Calculated properties

r2SCAN predicts that Sc3AgGa (space group Cmcm) has a modulus of rigidity of 39.8 GPa, an elastic modulus (E) of 102 GPa, a Poisson's coefficient ν of 0.28, a volumetric mass density of 5.04 g/cm³, a hydrostatic bulk modulus of 77.7 GPa and a universal anisotropy index (5G_V/G$_R$ + K$_V$/K$_R$ − 6) of 0.90.
r2SCAN predicts that tetragonal TiTaRhAu (space group No. 99) has a modulus of rigidity of 71.5 GPa, an elastic modulus (E) of 190 GPa, a Poisson's coefficient ν of 0.33, a volumetric mass density of 13.5 g/cm³, a hydrostatic bulk modulus of 189 GPa and a universal anisotropy index (5G_V/G$_R$ + K$_V$/K$_R$ − 6) of 1.9.